TiCl₃, nanosheet
functional: GGA-PBE
largest local magnetic moment (spin contribution): 0.753 μB

CrB-type NdGa
functional: GGA-PBE
d_max from Ga to its first coordination shell: 2.632 Å